DFT results

mBEEF predicts that As substituting for C (site 2 of 2) in Y2C3N6 in C2/m (1 in 9) has a total spin moment m_s of the cell of 1 Bohr magnetons and a maximum local spin moment of 0.266 Bohr magnetons.
r2SCAN predicts that the (010) surface of Mn-Fe-Ni compound MnFe4Ni in Amm2 (5.7 Å film) (remark: doubtful) has a surface energy σ of 2.30 J m⁻².
HLE17 gives the point defect Ru_{Ti} in beta-Al2TiO5 in Cmcm (1 in 6) a total spin moment m_s of the cell of 2 Bohr magnetons and a maximum local spin moment of 1.545 Bohr magnetons.
LDA gives FeNiB2 (iron nickel boride) in P21/m a theoretical energy band gap of 0.00 eV.
LDA predicts that the point defect P_{Se} (site 1 of 4) in HgZn4SSe4 in R3m (1 in 12) (remark: doubtful: it includes the strain energy of another functional's geometry) has a substitution energy E_sub of 1.57 eV.
PBEsol gives a neutral Ti vacancy (8-fold site) in Ti3Co5B2 in P4/mbm (40-atom cell, from the pure elements) (remark: doubtful) a defect formation energy of 3.21 eV.
WC gives the Al3PAs2 (010) surface in Imm2 (11.9 Å film) a theoretical energy band gap of 1.04 eV.
r2SCAN predicts that the point defect Ag_{Au} in SrCaAuSi3 (strontium calcium gold silicide) in Fmmm (1 in 4) has a unit-cell edge length a of 8.313 Å, a length of lattice vector b of 9.054 Å, a unit-cell edge length c of 14.37 Å, a mean distance between the dopant and its 3 nearest neighbours of 2.452 Å and a relative change in mean atomic volume of 0.312 %.
r2SCAN+SOC predicts that the point defect Sc_{Ga} (q = 0) (next to 8 Ga and 4 Hf) in Sc-Hf-Ga compound ScHfGa6 in P4/mmm (32-atom cell) has a N(E) within ~0.4 eV of E_F of 0.356 states/eV per atom.
HSE06 gives the (101) surface of Sc-Ti-Ga compound ScTi2Ga4 in I4/mmm (16.6 Å film) a work function of 4.54 eV.
LDA gives a freestanding sheet of MgMoO4 (magnesium molybdenum oxide) in C2/c (1 layer) an ionization potential (IP) of 8.11 eV.
MACE-MPA-0 (machine-learned potential) predicts that Ag2CoIrTe4 in P2/m has an enthalpy of mixing ΔH_mix from the R-3m end members AgIrTe2 and AgCoTe2 of 16.68 meV atom⁻¹.